(VO)$_{2}$F$_{4}$·3H$_{2}$O [C2/c, #15]
functional: r2SCAN+U+rVV10
average QTAIM atomic volume of V: 7.3 Å3
average QTAIM atomic volume of O: 16.2 Å3
average QTAIM atomic volume of H: 1.6 Å3
average QTAIM atomic volume of F: 12.9 Å3